* AuHTe in P-1: r2SCAN+D3(BJ) lowest optical phonon frequency at Γ (imaginary shown as negative) 43.64 cm⁻¹
* ordered BeSn0.5Ge0.5P2 in I-4, -1.5% biaxial strain in the (001) plane, other dimensions held: DFT-HSE06 (remark: without LO-TO splitting) maximum zone-center phonon frequency (no LO-TO splitting) 641 cm⁻¹
* FePdPt2 in P4/mmm: SevenNet-l3i5 (machine-learned potential) largest normal-mode wavenumber at the simulation cell's Brillouin-zone center 240.2 cm⁻¹, mixing enthalpy with respect to Pm-3m FePt3 and Pm-3m FePd3 -7.871 meV/atom
* AlGaLa in C2/m: r2SCAN+D4+SOC atomic volume 23.1 Å³/atom
* O4Sc2Sr in C2/m: rVV10 calculated E_gap 3.12 eV
* Cu2RhTi in I4/mmm: DFT (LDA) D(E) averaged from about 0.2 eV below to about 0.2 eV above E_F 0.403 states/eV per atom, avg. Fermi velocity v_F 3.978 10⁵ m/s
* AsF6O2P in P-1, at 2 GPa: r2SCAN+D3(BJ) atomic volume 11.7 Å³/atom
* MgSe2Sn in P63mc, -0.8% uniaxial strain along [1-100]: rVV10 calculated smallest direct gap 1.406 eV
* Ba2CuAgC in P4/mmm: optB88-vdW (remark: doubtful: it includes the strain energy of another functional's geometry) formation enthalpy 0.01 eV/atom
* Al4InP3Se3 in Pmm2: DFT-PBEsol conduction-band effective mass 0.37 m0
* GeO4Zn2 in Imma: DFT-HSE06 calculated E_gap 3.23 eV; vs lab value: GeO4Zn2 (R-3): band gap 4.68 eV
* BiIn4P3 in P-43m: DFT-r2SCAN ρ_calc 5.523 g/cm³, mean nearest-neighbor separation 2.626 Å, lattice parameter a 6.117 Å, ⟨d_NN⟩ (P site, 4-fold coordination) 2.601 Å